First-principles data

Task: estimate the one-shot HSE06 on r²SCAN+rVV10 orbitals and geometries result for an unsupported (001) nanosheet comprising 6 cationic layers of m-HfO2 (P21/c) (2×1 in-plane supercell, bare slab, 1 Al replacing Hf plus 1 F replacing O in a 53 Å² cell, dopants in the topmost cation layer) (remark: the same calculation in r2SCAN+rVV10 missed its lab check; includes a lasting rearrangement of the host).
Answer: E_seg (referenced to the film center, negative if favorable) -2.008 eV per Al